Computed values

| Formula | Space group | System | Functional | Magnetic moment per atom [μ_B/atom] |
|---|---|---|---|---|
| YNpSb2(110) surface | #123 | 6.1 Å film | LDA | 0.99 |
| Pt2Pd2Sn | - | (100) film, about 9 Å thick ({100} on the underlying tetragonal axes), with Co for the outermost Pd | HSE | 0.40 |
| Ti3Co5Al2 | P4/mmm | (110) surface, 8.2 Å film | GGA-PBEsol | 0.01 |
| BaFeSi3(100) surface | #107 | 6.4 Å film | GGA-PBEsol | 0.23 |